trigonal Na3AgLi2Sb2 (sodium silver lithium antimonide) (P3m1, #156) by HSE06 → volume 23.9 Å³/atom